DFT results

AlN (10-10) face with all top aluminum sites singly occupied by NH2 and all top nitrogen sites singly occupied by hydrogen, surface N atom (bonded to 3 H and Al; donating 2 H bonds to Cl, donating an H bond to N; 0.1 Å above the adsorbate-free surface's top heavy atom) beside the adsorbed product of the step N-H* + TiCl4 → N-TiCl3* + HCl, surface coverage 1.08 nm⁻² by r²SCAN+rVV10 (remark: the product may have lower forms) → shortest bond length N-H 1.03 Å, longest bond length N-H 1.04 Å, bond length N-Al 1.94 Å, shortest hydrogen-bond length from H to its acceptor (donated to Cl) 2.23 Å, hydrogen-bond length from H to its acceptor (donated to N) 1.95 Å